{"compound": "Sc4Ru3Sn", "space_group": "R-3m", "system": "119Sn Mössbauer spectrum", "method": "r2SCAN meta-GGA", "isomer shift against CaSnO3 or SnO2 (Sn) [mm/s]": 1.69, "quadrupole splitting (Sn) [mm/s]": 0.07, "field gradient Vzz (Sn) [×10²¹ V/m²]": -0.86, "field gradient's asymmetry (Sn)": 0.00}